Task: estimate the SevenNet-0 (machine-learned potential) result for NbRu2Ti [Fm-3m].
Answer: energy of formation -0.49 eV/atom

Task: estimate the rev-vdW-DF2 result for BiSbS3 [No. 156].
Answer: energy of formation -0.40 eV/atom